First-principles data

Formula & Space group & Functional & Net magnetic moment [μB per atom] \\
\hline
Ca$_2$(PO$_4$)I & No. 57 & r2SCAN & 0.00 \\
orthorhombic lanthanum indium oxide & - & r²SCAN+rVV10 & 0.00 \\
Na$_3$SiS$_3$F & No. 160 & r2SCAN & 0.00 \\
K$_3$YSi$_2$O$_7$ & No. 194 & r2SCAN & 0.00 \\
TlCu$_3$Se$_2$ & No. 12 & r²SCAN+rVV10 & 0.00 \\
SrMo$_2$O$_5$(SeO$_3$)$_2$ & No. 2 & r²SCAN+rVV10 & 0.00 \\
Zr$_5$Ga$_2$Si & No. 63 & r2SCAN & 0.00 \\
CsSrPd$_3$Sb$_3$ & No. 12 & r²SCAN+rVV10 & 0.00 \\
Cs$_2$CaTe$_2$ & No. 164 & r²SCAN+rVV10 & 0.00 \\
ReAlSi & No. 43 & r2SCAN & 0.00 \\
Lu$_5$Pt$_3$ & No. 193 & r2SCAN & 0.00 \\
RhIr$_2$Te$_5$Se & No. 8 & r2SCAN & 0.00 \\
LiBiWO6 & P312 & r²SCAN+rVV10 & 0.00 \\
HgSO4 & Pmn21 & r²SCAN+rVV10 & 0.00 \\
In$_2$Hf$_4$N$_3$ & No. 160 & r2SCAN & 0.00 \\
plumbous iodide (PbI$_2$) & No. 59 & rev-vdW-DF2 & 0.00 \\